Calculated properties

bare Mo(110) surface, MoO2Cl2 adsorbed on a full inhibitor layer of HCOOH (bound by HCOOH → CHO2* + ½ H2; 7.2 per nm²), less one molecule per cell,, simulation cell cross-section 1.54 nm² by transition-state theory on rev-vdW-DF2//r²SCAN+rVV10 (remark: not checked against measurements; with estimated vibrations) → Arrhenius E_a for molecular desorption at 400 °C 1.59 eV, log10 of the first-order rate constant for molecular desorption in s⁻¹ at 250 °C 2.8, log10 of the first-order rate constant for molecular desorption in s⁻¹ at 400 °C 6.2, log10 of the first-order rate constant for molecular desorption in s⁻¹ at 550 °C 8.4
bare Ru(0001) surface, reaction H2 → H* + H* (dissociative adsorption), periodic surface cell, 1.01 nm² by r²SCAN+rVV10 (remark: this method missed its lab check on barriers) → forward reaction barrier from the adsorbed state 0.02 eV, saddle-point energy relative to the separated reactants -0.66 eV, reverse activation energy 0.71 eV
Ru/o-Hf0.5Zr0.5O2/Ru stack in short circuit ((111)-oriented Pca2_1 film, (0001)-oriented metal), 6 cation planes thick, ordered alloy, hcp Ru strained to fit the film, abrupt single-domain model, polarization counted from cubic fluorite, with W in place of all the outermost cations and 1 O added for each outermost cation at its top interface, polarized toward the top interface by r²SCAN+rVV10 (remark: not checked against measurements; the film became distorted at an interface) → ΔΦ_Bn (top interface, vs. stoichiometric interface) -0.65 eV
gas-phase dissociative electron attachment e⁻ + AlHMe2 → AlMe2 + H⁻ by CCSD(T)//ωB97X-D3(BJ) (remark: not checked against measurements) → thermodynamic threshold (T = 0 K) 2.92 eV
amorphous SiO2 surface bearing 4.1 OH groups per nm², reaction O-H* + MoCl5 → O-MoCl4* + HCl at a full inhibitor layer of pinacolborane (bound by HBpin + H* → BC6H12O2* + H2; 2.8 per nm²), lateral cell area 1.45 nm², under 10 Pa of gas by transition-state theory on r²SCAN+rVV10 (remark: not checked against measurements; one patch of a glass that a learned potential made; the reference layer relaxed to a lower form; the slab has a lower form; with estimated vibrations) → log10 of the first-order pre-exponential factor for reaction of the adsorbed species in s⁻¹ at 400 °C 12.2, log10(k/s⁻¹) from the adsorbed state at 400 °C -3.9
Si28B6P4O75 glass (a borophosphosilicate with Si, B and P in the atomic proportions 14:3:2), reaction P=O + NH3 → P(NH2)-OH of one molecule with one P=O bond, at one 1.45 Å bond picked as typical, with the attacked P bonded to O at 1.45, O at 1.57, O at 1.57 and O at 1.60 Å, and the double bond's O to 1 P, before the molecule comes by r²SCAN+rVV10 (remark: the glass is a bond-switching model) → Bader effective charge of the P being attacked 3.74 e, net charge of the double-bond O atom (Bader partitioning) -1.45 e
N impurity at the coincidence-matched Cu(111)/Ta(110) (bcc) heterointerface, 0.78 nm² of interface per solute atom, supercell with 14:10 surface cells, rotation angle 10.2°, in-plane strains in Ta of 3.1% and -2.7% by RPBE (remark: the same calculation in r2SCAN missed its lab check; an idealized interface, with no sites tried inside the Ta; the conductor would break within itself first) → Rice-Wang change in work of separation per solute atom, solute on the Ta fracture surface (negative if embrittling) -0.70 eV
attack of water that breaks the Si–Si bond of the SiGe cluster model SiH2(OH)-Si(SiH3)2GeH3 in the aqueous phase, direct reaction in pure water with 3 more waters included explicitly, no intermediate adduct by ωB97M-V/C-PCM//B3LYP-D4 (remark: this method missed its lab check) → ΔG‡(25 °C, largest rise from reactants or any earlier minimum) 83.0 kJ mol⁻¹, log10 of the Eyring rate constant per bond (s⁻¹) in pure water at 25 °C -1.7
cyclo[CCH(O)CHCHCHCH] adsorbed on Ir(211) by r²SCAN+rVV10//rev-vdW-DF2 (remark: the same calculation in rev-vdW-DF2 missed its lab check) → ΔE_f (vs. H2O(g), CH4(g), H2(g)) 6.27 eV
the aqueous cleavage of the Si-Si bond of Si(SiH3)F2-SiH3 (a cluster model of silicon) by HO2⁻ (keeping its O-O bond), 3 further explicit waters, etchant at 1 mol/L, associative path by ωB97M-V/SMD//B3LYP-D4 (remark: this method missed its lab check) → electronic energy of the reactant complex relative to the isolated reactants -42.8 kJ mol⁻¹, electronic energy ΔE of the addition intermediate referenced to the free reactants -113.9 kJ mol⁻¹, electronic energy of the second transition state relative to the separated reactants (Si-O forms, Si-Si breaks and H transfer) -37.3 kJ/mol, relative electronic energy of the product complex (separated reactants set to zero) -218.3 kJ mol⁻¹
an O vacancy holding one H in amorphous In-Ga-Zn oxide (In:Ga:Zn = 5:1:3), mean over sites, Fermi level at the conduction band minimum, against ½O2 and ½H2 by r²SCAN (remark: a learned potential made the glass; not checked against measurements; some of its traps are shallow in r2SCAN, and may ionise in a larger cell) → defect formation energy E^f[X^q] for q = -1 5.25 eV
aqueous equilibrium [NbO(O2)2(H2O)2]⁻ ⇌ [NbO(O2)2(OH)]²⁻ + H2O + H⁺, ligand, in any protonation state: peroxide by r²SCAN-D4/SMD//B3LYP-D4 with no outer waters and a literature proton hydration energy (remark: the same calculation in ωB97M-V/SMD missed its lab check; the method's mean absolute error on like measurements is 4.0 log units) → −log K_a at 25 °C 5.6